LDA run on SnHgSe₂ (space group No. 187), lattice fixed to that of PbHgSe₂ finished: theoretical bandgap = 0.0 eV